Computed values

DFT-r2SCAN run on O at the Σ9 (221)[1-10] symmetric tilt grain boundary in fcc Rh, substituting for Rh 0.8 Å from the boundary plane, one solute atom per 0.87 nm² (remark: this method missed its lab check; the solute relaxes over 1 Å off that site) finished: energy change on moving the solute from an interstitial site in bulk Rh to the segregation site = -0.56 eV